Calculated properties

1. L12 ZrIr3: r2SCAN meta-GGA E_form -0.82 eV/atom
2. tetragonal Ti2Ta2NbWCo2 [P-4m2, no. 115], 2 + 2 superlattice: HSE06 hybrid DFT E_form 0.05 eV/atom
3. cubic Ta3Te [Pm-3n, no. 223]: PET-MAD-S 1.6 (machine-learned potential) E_form 0.04 eV/atom
4. tetragonal tantalum arsenide [I41md, no. 109]: GGA-PBEsol E_form -0.59 eV/atom
5. rhombohedral Sc3InSe3S3 [R3, no. 146], 2 + 2 superlattice: PET-OMat-S (machine-learned potential) E_form -1.43 eV/atom
6. monoclinic Lu2TaNbO8 [C2, no. 5], 1 + 1 superlattice: GGA-PBEsol E_form -3.25 eV/atom
7. tetragonal Sr4RhAu [P4/mmm, no. 123], 1 + 1 superlattice: rSCAN (remark: doubtful: it includes the strain energy of another functional's geometry) E_form -0.37 eV/atom
8. orthorhombic InCrFBrCl [Pmm2, no. 25], 2 + 2 superlattice: r2SCAN meta-GGA E_form -1.53 eV/atom
9. monoclinic Sn2Ge2SeSTe2 [Pm, no. 6]: r2SCAN+rVV10 E_form -0.23 eV/atom
10. orthorhombic VWB4 [Pmmm, no. 47], 1 + 1 superlattice: GGA-PBEsol E_form -0.48 eV/atom
11. Hf2AuAl [I4/mmm]: rVV10 (remark: doubtful: it includes the strain energy of another functional's geometry) E_form -0.37 eV/atom
12. A15 Ta3Ge [Pm-3n, no. 223]: SCAN+rVV10 (remark: doubtful: it includes the strain energy of another functional's geometry) E_form -0.22 eV/atom
13. monoclinic TiNbW2C3 [P2/m, no. 10], 2 + 2 superlattice: r2SCAN meta-GGA E_form -0.51 eV/atom
14. hexagonal Rh3Fe [P63/mmc, no. 194]: GGA-PBEsol E_form -0.02 eV/atom
15. orthorhombic Sr4CdInSi2 [Pmm2, no. 25], 1 + 1 superlattice: r2SCAN meta-GGA E_form -0.45 eV/atom
16. cubic Ti2FeRh [Fm-3m, no. 225]: optPBE-vdW E_form -0.57 eV/atom
17. tetragonal zirconium germanate [I41/amd, no. 141]: WC (remark: doubtful: it includes the strain energy of another functional's geometry) E_form -2.60 eV/atom
18. rhombohedral Sc3InSe6 [R3, no. 146]: r2SCAN meta-GGA E_form -1.60 eV/atom
19. C15 TaV2 [Fd-3m]: PET-MAD-S 1.6 (machine-learned potential) E_form -0.12 eV/atom
20. monoclinic Pd2Pt2CoNi [P21/m, no. 11], 2 + 2 superlattice: PET-OMat-S (machine-learned potential) E_form -0.06 eV/atom
21. monoclinic TiWCoAg [Pm, no. 6]: HSE06 hybrid DFT (remark: doubtful: it includes the strain energy of another functional's geometry) E_form 0.37 eV/atom
22. InSnCu2 [P-6m2], 1 + 1 superlattice: HSE06 hybrid DFT E_form -0.01 eV/atom
23. ZrTiTa2V4Ge4 [Pmm2], 2 + 2 superlattice: GGA-PBEsol E_form -0.56 eV/atom
24. monoclinic Pb2CdSnSe2S2 [Pm, no. 6], 1 + 1 superlattice: HSE06 hybrid DFT (remark: doubtful: it includes the strain energy of another functional's geometry) E_form -0.51 eV/atom